First-principles data

* LaYScAlO6 (R3), (0001) plane strained biaxially by +0.8%: DFT (PBEsol) strain energy 1.678 meV atom⁻¹, mean in-plane normal stress in the tension-positive convention 3.137 GPa
* PbGe3Te4 (R3m), under 1 GPa pressure: PBEsol0 calculated minimum direct band gap 1.711 eV, median optical excitation energy 3.199 eV